Simulation summary

[PBE] Mg2SSe in P4/mmm, +1.5% uniaxial strain along [110]: harmonic mean of the directional hole effective masses = 0.395 mₑ, strain energy per atom = 1.551 meV per atom, uniaxial stress σ (positive in tension) = 1.606 GPa
[PBE+U] ScVBi2O6 in C2/c: largest atomic spin magnetic moment = 1.880 μB
[PBE] tetragonal Hg3Al in I4/mmm: average volume per atom = 23.9 A^3/atom
[mBJ] Zn2SnGeO6 in R3 (remark: doubtful): harmonic mean of the directional hole effective masses = 2.848 mₑ
[PBEsol] orthorhombic ordered Hf0.4Zr0.4Ti0.2N in Immm: formation enthalpy = -1.93 eV atom⁻¹
[MACE-MPA-0 (machine-learned potential)] rhombohedral MgGeSn2O6 in R3: softest optical mode frequency at q = 0 (negative if unstable) = 60.76 1/cm
[rigid-ion Morse (force field)] rhombohedral ordered Mg0.5Zn0.5SnO3 in R3, biaxial ε_∥ = -1%, (0001) plane: strain energy per atom = 2.484 meV per atom, mean in-plane stress (negative in compression) = -3.551 GPa
[CHGNet 0.3.0 (machine-learned potential)] cubic HgCr2S4 in Fd-3m, [001] axis strained by +1.5%, remaining dimensions unchanged: strain energy per atom = 1.252 meV per atom, uniaxial stress σ (positive in tension) = 1.388 GPa